First-principles data

| Formula | Symmetry | Case | Method | Remark | Specific surface energy [J m-2] |
|---|---|---|---|---|---|
| PdPt2Ti2(100) surface | P4/mbm, #127 | t_film = 10.9 Å | DFT (LDA) | doubtful: it includes the strain energy of another functional's geometry | 2.63 |
| SnPd5(100) surface | C2/m, #12 | t_film = 8.3 Å | r²SCAN+SOC | doubtful: it includes the strain energy of another functional's geometry | 1.61 |
| Au5Ta(100) surface | C2/m, #12 | t_film = 11.9 Å | EAM (force field) | - | 0.72 |
| CaCuSn | P4/nmm | (100) surface, 11.1 Å film | DFT-r2SCAN | - | 0.85 |
| ZrBaO3(11-20) surface | R-3c, #167 | t_film = 11.8 Å | DFT-PBEsol | - | 1.21 |
| Mg2TaN3 | C2/c | (110) surface, 14.9 Å film | DFT-HSE06 | - | 1.52 |
| In3Ga2P5 | C2 | (100) surface, 18.0 Å film | DFT-r2SCAN | - | 1.22 |
| Zr8CN2(001) surface | C2/m, #12 | t_film = 9.7 Å | SOGGA | doubtful: it includes the strain energy of another functional's geometry | 1.73 |
| Bi2In3Sr2(100) surface | C2/m, #12 | t_film = 5.6 Å | DFT-r2SCAN | - | 0.39 |
| Ba2Li2PSb(11-20) surface | P-6m2, #187 | t_film = 4.7 Å | PET-OMat-S (machine-learned potential) | - | 0.45 |
| IrZrScMg(110) surface | F-43m, #216 | t_film = 18.8 Å | SevenNet-l3i5+D3(BJ) (machine-learned potential) | doubtful: the cells may differ in a second way, such as a distortion that only some of them made, so their differences needn't come from the stated change | 0.91 |
| KBr2 | C2/m | (010) surface, 7.4 Å film | PET-OMat-S (machine-learned potential) | - | 0.11 |
| ZnCdMg2O4(11-20) surface | P3m1, #156 | t_film = 5.0 Å | DFT (LDA) | doubtful: it includes the strain energy of another functional's geometry | 1.31 |
| Sn4Co(001) surface | I41/acd, #142 | t_film = 5.8 Å | DFT-HSE06 | doubtful: it includes the strain energy of another functional's geometry | 0.59 |
| Ba2PtCuZn6 | R-3m | (11-20) surface, 9.9 Å film | r²SCAN-L | doubtful: it includes the strain energy of another functional's geometry | 0.76 |
| Al3In2P5(11-20) surface | R3m, #160 | t_film = 8.0 Å | MACE-MPA-0 (machine-learned potential) | - | 0.63 |
| Co3Ti2Si(10-10) surface | P63/mmc, #194 | t_film = 12.4 Å | r²SCAN+rVV10 | doubtful: it includes the strain energy of another functional's geometry | 3.17 |
| BiLa3S2(11-20) surface | P-3m1, #164 | t_film = 8.6 Å | DFT-PBEsol | - | 0.98 |
| AgYSe2(100) surface | P-421m, #113 | t_film = 16.6 Å | DFT (LDA) | doubtful: it includes the strain energy of another functional's geometry | 0.70 |
| Al3NiTa2(10-10) surface | P63/mmc, #194 | t_film = 8.8 Å | PET-OMat-S (machine-learned potential) | - | 2.05 |
| CuPt2Co4(11-20) surface | R-3m, #166 | t_film = 6.5 Å | DFT-PBEsol | - | 2.32 |
| Al6PAs5(100) surface | C2, #5 | t_film = 17.9 Å | DFT-r2SCAN | - | 0.87 |
| InGa3PAs3 | R3m | (11-20) surface, 8.1 Å film | DFT-PBEsol | - | 0.61 |
| CaZnPH | R-3m | (11-20) surface, 8.0 Å film | DFT (LDA) | doubtful: it includes the strain energy of another functional's geometry | 0.99 |
| NbCuO3(010) surface | P-1, #2 | t_film = 13.5 Å | r²SCAN+D3(BJ)-ATM | - | 0.88 |
| Sr2LaTe3 | P-3m1 | (11-20) surface, 9.2 Å film | DFT-r2SCAN | - | 0.68 |
| Ba4Sr4Ca5 | I4/m | (100) surface, 14.8 Å film | DFT-HSE06 | doubtful: it includes the strain energy of another functional's geometry | 0.35 |
| LaMg2As2(10-11) surface | P-3m1, #164 | t_film = 10.0 Å | MS0 | doubtful: it includes the strain energy of another functional's geometry | 0.99 |
| Zn6TiZr5(010) surface | Cmmm, #65 | t_film = 20.7 Å | DFT-r2SCAN | - | 1.84 |
| GaNiV(11-20) surface | P63/mmc, #194 | t_film = 8.2 Å | DFT (LDA) | doubtful: it includes the strain energy of another functional's geometry | 2.22 |
| NiHfGe(100) surface | Pnma, #62 | t_film = 9.7 Å | SG4 | doubtful: it includes the strain energy of another functional's geometry | 2.58 |
| CdGe2O5(100) surface | P-1, #2 | t_film = 9.7 Å | MACE-MPA-0 (machine-learned potential) | doubtful | 0.93 |